First-principles data

Calculations on HgCdAs2P2 [C222] with Meep, on r2SCAN+rVV10 with the gap of HSE06 yield a wire grid polarizer contrast ratio at 365 nm of 49.9 dB and an optical transmission through the wire-grid polarizer (WGP) at 365 nm of 60 %.
With Meep, on r2SCAN+rVV10, we obtain for TaSe5 [Cmcm] a wire grid polarizer contrast ratio at 365 nm of 15.8 dB and an optical transmission through the wire-grid polarizer (WGP) at 365 nm of 72 %.
Calculations on PaNi4As2 [P42/mnm] with Meep, on r2SCAN yield a wire grid polarizer contrast ratio at 365 nm of 24.2 dB and an optical transmission through the wire-grid polarizer (WGP) at 365 nm of 65 %.
With Meep, on r2SCAN with the gap of HSE06, we obtain for NiSi3P4 [Pmc21] a wire grid polarizer contrast ratio at 365 nm of 47.1 dB and an optical transmission through the wire-grid polarizer (WGP) at 365 nm of 61 %.
Calculations on SrRhAl4Ge2 [P4/mmm] with Meep, on r2SCAN yield a wire grid polarizer contrast ratio at 365 nm of 33.5 dB and an optical transmission through the wire-grid polarizer (WGP) at 365 nm of 66 %.
With Meep, on r2SCAN with the gap of HSE06, we obtain for CoScTe [F-43m] a wire grid polarizer contrast ratio at 365 nm of 53.2 dB and an optical transmission through the wire-grid polarizer (WGP) at 365 nm of 58 %.
Calculations on LiMo3O6 [P6322] with Meep, on r2SCAN yield a wire grid polarizer contrast ratio at 365 nm of 13.5 dB and an optical transmission through the wire-grid polarizer (WGP) at 365 nm of 77 %.
With Meep, on r2SCAN with the gap of HSE06, we obtain for CuNi3O7 [P-1] a wire grid polarizer contrast ratio at 365 nm of 29.7 dB and an optical transmission through the wire-grid polarizer (WGP) at 365 nm of 62 %.
Calculations on V2MnOs [Fm-3m] with Meep, on r2SCAN yield a wire grid polarizer contrast ratio at 365 nm of 43.8 dB and an optical transmission through the wire-grid polarizer (WGP) at 365 nm of 62 %.
Calculations on WPtGa4 [F222] with Meep, on r2SCAN with the gap of HSE06 yield a wire grid polarizer contrast ratio at 365 nm of 50.6 dB and an optical transmission through the wire-grid polarizer (WGP) at 365 nm of 59 %.
Calculations on WMoC2 [P-6m2] with Meep, on r2SCAN yield a wire grid polarizer contrast ratio at 365 nm of 50.4 dB and an optical transmission through the wire-grid polarizer (WGP) at 365 nm of 58 %.
Calculations on FePdO2 [R-3m] with Meep, on r2SCAN+U yield a wire grid polarizer contrast ratio at 365 nm of 15.7 dB and an optical transmission through the wire-grid polarizer (WGP) at 365 nm of 67 %.
With Meep, on r2SCAN, we obtain for W5Mo4Re3C12 [P4/mmm] a wire grid polarizer contrast ratio at 365 nm of 41.6 dB and an optical transmission through the wire-grid polarizer (WGP) at 365 nm of 62 %.
Calculations on Ruddlesden–Popper Sr3V2O7 with Meep, on r2SCAN+U with the gap of HSE06 yield a wire grid polarizer contrast ratio at 365 nm of 0.2 dB and an optical transmission through the wire-grid polarizer (WGP) at 365 nm of 96 %.
Calculations on Sr2NiZn2As3 [P63/mmc] with Meep, on r2SCAN yield a wire grid polarizer contrast ratio at 365 nm of 25.9 dB and an optical transmission through the wire-grid polarizer (WGP) at 365 nm of 67 %.
Calculations on ScTa3O6 [R-3] with Meep, on r2SCAN yield a wire grid polarizer contrast ratio at 365 nm of 11.3 dB and an optical transmission through the wire-grid polarizer (WGP) at 365 nm of 67 %.